{"compound": "amorphous Al2O3 with 7.2 × 10¹⁴ F atoms/cm²", "system": "reaction Hf(MeCp)2Me(OMe) → Hf(MeCp)2(OMe)* + Me* (Hf(MeCp)2Me(OMe) = methoxo(methyl)bis(methylcyclopentadienyl)hafnium), 2.22 nm² cell, gas at 10 Pa", "method": "transition-state theory on rev-vdW-DF2//r2SCAN+rVV10", "remark": "this method missed its lab check on sticking probabilities; a lower path may exist; a structure isn't fully relaxed; one patch of a glass that a learned potential made; the slab has a lower form; with estimated vibrations", "log10 of the rate constant from the adsorbed state in s⁻¹ at 250 °C": -2.5}